BaSI in No. 71 / MVS / theoretical smallest direct gap: 2.882 eV
C in R-3m, +3.6% shear strain between [1-100] and [0001] / r²SCAN+rVV10 (remark: doubtful: the k-mesh, or the interpolation on it, may be too coarse; without LO-TO splitting) / highest Γ-point phonon frequency: 1613 1/cm; vs expt.: unstrained C (diamond, Fd-3m): highest zone-centre phonon 1332 cm⁻¹ (single crystal, Raman)
Zn2SnGe2O8 in No. 12 / LDA (remark: doubtful) / hole effective mass (harmonic mean over directions): 1.468 mₑ
K3H3Br2ClI3 in No. 1 / PBEsol / D_calc: 2.617 g/cm³ / average distance from each atom to its closest neighbor: 2.108 Å / unit-cell parameter a: 6.697 Å / unit-cell edge length b: 8.169 Å / lattice parameter c: 8.722 Å / average Cl nearest-neighbor distance: 1.384 Å
CoNiCuSn2 in P3m1, on the lattice of CoNiCuAl2 / HSE12s+SOC / theoretical energy gap: 0.00 eV
CdSnS3 in No. 62 / PBEsol / bulk modulus K: 71 GPa
In4AsN2P in No. 8 / PBEsol / frequency of the highest optical mode at Γ in the computed cell: 477.2 1/cm / alloy formation enthalpy from the Cm parent compounds In4N3P and In4As3P: 85.10 meV atom⁻¹
TaNbAs4 in Cm, -3% uniaxial strain along [001] / WC / E_strained − E_unstrained: 12.95 meV atom⁻¹ / tension-positive uniaxial stress: -7.237 GPa
Sr2Pd2Ag in No. 71, shear strain of +0.75% between the [010] and [100] directions / r²SCAN / theoretical energy gap: 0.00 eV
L21 TaNi2Al / HSE06 / cell volume per atom: 13.1 Å^3/atom
CuAgBi in No. 186 / vdW-DF3-opt2 / DOS within ~0.2 eV of E_F: 0.419 states/eV per atom
Li2MgCdBiSb in No. 25, shear strain of +5.4% between the [001] and [100] directions / PBEsol / lowest optical-branch frequency at the BZ center (negative for an imaginary mode): 44.78 1/cm